- low-density a-InGaZnO$_{4}$ model with ρ = 5.53 g·cm⁻³, O atom (bonded to 3 In and 1 Ga; 2.74 Å from the defect) at an O vacancy (charge 0; the missing O was bonded to 2 In, 1 Ga and 1 Zn; nearest metals Zn at 1.5 Å, Ga at 1.6 Å, In at 2.3 Å, In at 2.6 Å and Zn at 3.8 Å): LAK on r2SCAN geometries (remark: such values missed their lab check; a learned potential made the glass) NQCC C_Q for ¹⁷O -2.55 MHz